crystal	space group	system	method	remark	result
Re3MoO12	Pmmm, #47	-	WC	-	V/N 13.4 Å3/atom
V5Mn4Cu	P4/mmm, #123	-	r2SCAN+rVV10	-	density of electronic states g(E) within roughly 0.2 eV on either side of the Fermi level 0.520 states/eV per atom
Fe7Co	R-3m	-	HSE06	-	formation energy per atom -0.10 eV atom⁻¹
In2Ga2Sb3As	R3m, #160	-	PET-OMAD-S (machine-learned potential)	-	formation energy per atom -0.08 eV atom⁻¹
CsPbInBr5Cl	P1, #1	at 1.5 GPa	PBEsol+D3	-	electron band mass 0.63 m₀
BaMo2O4	I41/amd, #141	on the lattice of CaMo2O4	PBEsol	-	net spin moment 0.00 μB/atom
strontium squarate	I41/amd, #141	-	PBEsol	doubtful	hole conductivity effective mass (directional harmonic mean) 2.928 m₀
In5As2P2Sb	P1, #1	P1 order with 67% unlike pairs	HSE06	-	theoretical band-gap energy 0.75 eV